We ran DFT (PBEsol) on a substitutional Y impurity (YCu) in fcc Cu (remark: this method missed its lab check) and found that its relaxation volume ΔV_rel is 15.6 Å³, its biaxial strain coefficient of the formation energy, (111) plane, tensile strain positive is -209 meV/% and its formation energy change per unit tensile strain under [100] uniaxial stress is -28 meV/%.

We ran DD-r2SCAN on the vacancy-Na pair (VMg–NaMg) in rocksalt MgO (lowest-energy structure taken separately for each charge) (remark: not checked against measurements) and found that its relaxation volume at charge +1, Fermi level at the top of the valence band is 8.8 Å³ and its relaxation volume in charge state +1 with the Fermi level at the conduction band minimum is 19.2 Å³.

We ran HSE06 hybrid DFT on the Fe interstitial (Fe_i) in beta-Si3N4 (at the energy minimum of the migration path) (remark: not checked against measurements) and found that its relaxation volume at charge +1, Fermi level at the top of the valence band is 1.8 Å³ and its relaxation volume in charge state +1 with the Fermi level at the conduction band minimum is 4.0 Å³.

When the O-H pair (O_i–H_i) in diamond cubic Si (lowest-energy structure taken separately for each charge) is calculated with DD-r2SCAN, the relaxation volume at charge -1, Fermi level at the top of the valence band is 11.9 Å³, the relaxation volume in charge state -1 with the Fermi level at the conduction band minimum is 14.6 Å³, the dΔE_f/dε for (001) in-plane biaxial strain (positive in tension), q = -1, εF = 0 at the VBM is -93 meV/%, the strain sensitivity of the defect formation energy under [110] uniaxial tensile stress, signed minimum over orientations (q = -1, Fermi level at VBM) is -76 meV/% and the upper limit over orientations of the formation energy vs. tensile strain slope, uniaxial stress along [110], charge -1, Fermi energy at the valence band edge is -10 meV/%.

When C on O's site next to N on O's site in beta-Ga2O3 (space group C2/m) (in its lowest form at each charge) is calculated with r2SCAN meta-GGA (remark: not checked against measurements), the relaxation volume at charge +3, Fermi level at the top of the valence band is 9.2 Å³, the relaxation volume in charge state +3 with the Fermi level at the conduction band minimum is 30.8 Å³, the dΔE_f/dε for (001) in-plane biaxial strain (positive in tension), q = +3, εF = 0 at the VBM is -52 meV/% and the dE^f/dε under [100] uniaxial tension, charge state +3, EF = EV is 68 meV/%.

We ran r2SCAN meta-GGA on interstitial Pd in 4H-SiC (space group P63mc) (in the lowest form on its migration path) (remark: a rival form or path lies close; not checked against measurements) and found that its relaxation volume in charge state 0 is 20.3 Å³.

When the O interstitial (O_i) in cubic InP (space group #216) (lowest-energy structure taken separately for each charge) is calculated with HSE06 hybrid DFT, the relaxation volume in charge state 0 is 14.3 Å³, the lowest (most negative or least positive) strain derivative of the formation energy among defect orientations, (001) biaxial tension, q = 0 is -72 meV/%, the upper bound over defect orientations of the formation energy change per unit tensile biaxial strain in the (001) plane, defect charge 0 is -50 meV/%, the strain derivative of the defect formation energy for uniaxial stress along [110] (tensile strain positive), charge state 0, minimum over defect orientations is -72 meV/% and the strain derivative of the defect formation energy for uniaxial stress along [110] (tensile strain positive), charge state 0, maximum over defect orientations is 3 meV/%.

When the Ag interstitial (Ag_i) in Hf1 O4 Zr1 (space group #7) (ordered alloy, at the energy minimum of the migration path) is calculated with DFT (PBEsol) (remark: a rival form or path lies close; not checked against measurements), the relaxation volume at charge +1, Fermi level at the top of the valence band is 16.0 Å³ and the relaxation volume in charge state +1 with the Fermi level at the conduction band minimum is 18.2 Å³.

When a Ni-on-vanadium substitution (Ni_V) in Si2 V1 (space group #180) is calculated with r2SCAN meta-GGA, the point-defect relaxation volume from a 243-site supercell calculation is -1.7 Å³, the shortest defect–Si distance is 2.49 Å and the Bader charge on the Ni point-defect atom is -0.19 e.

We ran r2SCAN meta-GGA on a native O interstitial (O_i) in low quartz (SiO2) (lowest-energy structure taken separately for each charge) (remark: not checked against measurements) and found that its relaxation volume at charge -2, Fermi level at the top of the valence band is 27.7 Å³, its relaxation volume in charge state -2 with the Fermi level at the conduction band minimum is -2.1 Å³, its dΔE_f/dε for (001) in-plane biaxial strain (positive in tension), q = -2, εF = 0 at the VBM is -183 meV/%, its strain sensitivity of the defect formation energy under [100] uniaxial tensile stress, signed minimum over orientations (q = -2, Fermi level at VBM) is -89 meV/% and its upper limit over orientations of the formation energy vs. tensile strain slope, uniaxial stress along [100], charge -2, Fermi energy at the valence band edge is -65 meV/%.

When a vacancy on the Si sublattice (VSi) in Si2 Zr1 (space group #63) (Si (4c), 1NN: Si, 2.60 Å) is calculated with r2SCAN meta-GGA, the point-defect relaxation volume from a 216-site supercell calculation is -1.8 Å³ and the d_min(vacancy–Si) is 2.60 Å.

We ran r2SCAN meta-GGA on a Nb-on-Al substitution (NbAl) in C16 CuAl2 (remark: not checked against measurements) and found that its relaxation volume ΔV_rel is 1.9 Å³, its biaxial strain coefficient of the formation energy, (001) plane, tensile strain positive is 45 meV/% and its formation energy change per unit tensile strain under [100] uniaxial stress is 14 meV/%.

We ran DFT (PBEsol) on the Ga interstitial (Ga_i) in alpha-Al2O3 (space group #167) (at the energy minimum of the migration path) (remark: a rival form or path lies close; not checked against measurements) and found that its relaxation volume at charge +3, Fermi level at the top of the valence band is 15.8 Å³ and its relaxation volume in charge state +3 with the Fermi level at the conduction band minimum is 40.4 Å³.

When the H-Si pair (H_i–Si_C) in C (space group #227) (lowest-energy structure taken separately for each charge) is calculated with r2SCAN meta-GGA, the relaxation volume at charge +1, Fermi level at the top of the valence band is 13.4 Å³, the relaxation volume in charge state +1 with the Fermi level at the conduction band minimum is 14.2 Å³, the biaxial strain coefficient of the defect formation energy ((001) plane, tensile positive), lowest value over all orientations, charge state +1, Fermi energy at the valence-band edge is -675 meV/%, the biaxial strain coefficient of the defect formation energy ((001) plane, tensile positive), highest value over all orientations, charge state +1, Fermi energy at the valence-band edge is -671 meV/%, the strain sensitivity of the defect formation energy under [110] uniaxial tensile stress, signed minimum over orientations (q = +1, Fermi level at VBM) is -409 meV/% and the upper limit over orientations of the formation energy vs. tensile strain slope, uniaxial stress along [110], charge +1, Fermi energy at the valence band edge is -253 meV/%.

When Cl migration by the interstitial mechanism in AuAl2 (space group Fm-3m) (at the highest saddle for diffusion in three dimensions, Cl next to 3 Al and 2 Au, host Al displaced off the lattice sites) is calculated with r2SCAN meta-GGA (remark: rough, from a coarse k-mesh), the relaxation volume ΔV_rel is 23.0 Å³.

We ran DD-r2SCAN on the Cl interstitial (Cl_i) in N2 O1 Si2 (space group #36) (at the energy minimum of the migration path) (remark: not checked against measurements) and found that its relaxation volume at charge -1, Fermi level at the top of the valence band is 15.9 Å³ and its relaxation volume in charge state -1 with the Fermi level at the conduction band minimum is 5.8 Å³.

We ran DFT (PBEsol) on a Si-on-Sc substitution (SiSc) in L12 Al3Sc (remark: not checked against measurements) and found that its relaxation volume ΔV_rel is -0.8 Å³, its biaxial strain coefficient of the formation energy, (001) plane, tensile strain positive is 7 meV/% and its formation energy change per unit tensile strain under [100] uniaxial stress is 3 meV/%.

When Hg on Hf's site in monoclinic HfO2 (space group P21/c) (in its lowest form at each charge) is calculated with r2SCAN meta-GGA (remark: not checked against measurements), the relaxation volume in charge state 0 is 9.8 Å³, the slope of the defect formation energy versus biaxial strain in the (001) plane (tensile positive) for charge state 0 is -227 meV/% and the dE_f/dε (uniaxial stress ∥ [100], tensile ε > 0, q = 0) is -100 meV/%.

When interstitial F in NiAl (space group Pm-3m) is calculated with r2SCAN meta-GGA, the point-defect relaxation volume from a 216-site supercell calculation is 15.2 Å³ and the shortest defect–Al distance is 1.78 Å.

When the H-Y pair (H_i–Y_Al) in w-AlN (lowest-energy structure taken separately for each charge) is calculated with r2SCAN meta-GGA (remark: not checked against measurements), the relaxation volume at charge +1, Fermi level at the top of the valence band is 14.4 Å³, the relaxation volume in charge state +1 with the Fermi level at the conduction band minimum is 21.2 Å³, the dΔE_f/dε for (001) in-plane biaxial strain (positive in tension), q = +1, εF = 0 at the VBM is -228 meV/%, the strain sensitivity of the defect formation energy under [100] uniaxial tensile stress, signed minimum over orientations (q = +1, Fermi level at VBM) is -83 meV/% and the upper limit over orientations of the formation energy vs. tensile strain slope, uniaxial stress along [100], charge +1, Fermi energy at the valence band edge is -77 meV/%.

We ran r2SCAN meta-GGA on H bound to the Al vacancy in Al1 Sc1 (space group #221) (H coordinated by 1 Al and 4 Sc) (remark: rough, from a coarse k-mesh) and found that its relaxation volume ΔV_rel is -3.8 Å³.

When substitutional Be solute on the Al site at a coherent (111) twin boundary in Al (space group #225) is calculated with r2SCAN (VASP), the relaxation volume at a bulk-like site far from the fault plane is -6.3 Å³.

We ran r2SCAN meta-GGA on Mn on Si's site in CoSi2 (space group Fm-3m) (remark: it's magnetic in only some functionals) and found that its point-defect relaxation volume from a 192-site supercell calculation is 2.2 Å³, its shortest defect–Co distance is 2.32 Å, its Bader charge on the Mn point-defect atom is 0.67 e and its on-site magnetic moment of the Mn point defect, component along the net moment of the supercell is 2.86 μB.

When the H interstitial (H_i) in tetragonal GeO2 (lowest-energy structure taken separately for each charge) is calculated with r2SCAN meta-GGA (remark: not checked against measurements), the relaxation volume at charge +1, Fermi level at the top of the valence band is 3.1 Å³, the relaxation volume in charge state +1 with the Fermi level at the conduction band minimum is 11.3 Å³, the dΔE_f/dε for (001) in-plane biaxial strain (positive in tension), q = +1, εF = 0 at the VBM is -71 meV/%, the strain sensitivity of the defect formation energy under [100] uniaxial tensile stress, signed minimum over orientations (q = +1, Fermi level at VBM) is -60 meV/% and the upper limit over orientations of the formation energy vs. tensile strain slope, uniaxial stress along [100], charge +1, Fermi energy at the valence band edge is 23 meV/%.

When the Ti interstitial (Ti_i) in baddeleyite (ZrO2) (at the energy minimum of the migration path) is calculated with DFT (PBEsol) (remark: not checked against measurements), the relaxation volume at charge +2, Fermi level at the top of the valence band is 4.5 Å³ and the relaxation volume in charge state +2 with the Fermi level at the conduction band minimum is 6.4 Å³.

We ran r2SCAN meta-GGA on O_i migration in Al1 Rh1 (space group #221) (highest saddle point along the three-dimensional migration path, O adjacent to 3 Al and 2 Rh) (remark: rough, from a coarse k-mesh) and found that its relaxation volume ΔV_rel is 11.6 Å³.

We ran DD-r2SCAN on an oxygen divacancy (VO–VO) in Hf1 O4 Si1 (space group #141) (lowest-energy structure taken separately for each charge) (remark: not checked against measurements) and found that its relaxation volume at charge +1, Fermi level at the top of the valence band is -3.0 Å³ and its relaxation volume in charge state +1 with the Fermi level at the conduction band minimum is 0.9 Å³.

When a vacancy on the O sublattice (VO) in A-La2O3 (lowest-energy structure taken separately for each charge) is calculated with r2SCAN meta-GGA (remark: not checked against measurements), the relaxation volume at charge +2, Fermi level at the top of the valence band is 3.6 Å³, the relaxation volume in charge state +2 with the Fermi level at the conduction band minimum is 4.2 Å³, the dΔE_f/dε for (001) in-plane biaxial strain (positive in tension), q = +2, εF = 0 at the VBM is 65 meV/% and the dE^f/dε under [100] uniaxial tension, charge state +2, EF = EV is 12 meV/%.

We ran DFT (PBEsol) on a S-on-Si substitution (SSi) in B20 CoSi (remark: not checked against measurements) and found that its relaxation volume ΔV_rel is 0.3 Å³, its biaxial strain coefficient of the formation energy, (001) plane, tensile strain positive is -6 meV/% and its formation energy change per unit tensile strain under [100] uniaxial stress is -2 meV/%.

When H bound to a monovacancy in Ta (space group #229) (hydrogen with 5 Ta in its first coordination shell) is calculated with r2SCAN meta-GGA (remark: rough, from a coarse k-mesh), the relaxation volume ΔV_rel is -6.5 Å³.

We ran DFT (PBEsol) on a Fe-on-Ti substitution (FeTi) in rocksalt TiC (space group #225) (remark: not checked against measurements) and found that its relaxation volume ΔV_rel is -3.7 Å³, its local moment of the impurity atom is 1.7 μB, its difference in total spin moment between the defective and perfect supercells, M(defect) − M(perfect) is 2.1 μB, its biaxial strain coefficient of the formation energy, (001) plane, tensile strain positive is 97 meV/% and its formation energy change per unit tensile strain under [100] uniaxial stress is 40 meV/%.

We ran r2SCAN meta-GGA on a Cr-on-In substitution (CrIn) in c-In2O3 (lowest-energy structure taken separately for each charge) (remark: not checked against measurements) and found that its relaxation volume in charge state 0 is -8.5 Å³.